Calculated properties

PBEsol gives Si: the Si(001) surface with 1 Cl, 2 F and 1 H added, structure 5ad541 an energy from the start of -1.77 eV.
PBEsol predicts that SiC: 4H-SiC with 1 C, 1 N and 1 O added, and 2 Si removed, structure 06467b has an energy from the start of -0.56 eV.
PBEsol predicts that SiO2: α-quartz with 1 O and 3 H added, and 1 Si removed, structure 2f2532 has an energy from the start of -0.11 eV.
PBEsol gives MoS2: monolayer MoS2 with 2 Mo and 1 Pd added, structure ae7bed an energy from the start of -2.63 eV.
r2SCAN predicts that HfO2: polar orthorhombic HfO2 with 1 C, 1 Ti and 1 H added, and 1 Hf removed, in charge state +1, structure 85abba has an energy from the start of -0.08 eV.
r2SCAN predicts that TiN: the TiN(001) surface with 1 C, 1 O and 2 H added, and 1 Ti removed, structure 714c7c has an energy from the start of -1.71 eV.
PBEsol gives AlN: AlN with 1 C, 1 Si and 2 H added, and 1 Al and 1 N removed, structure 51c46e an energy from the start of -0.08 eV.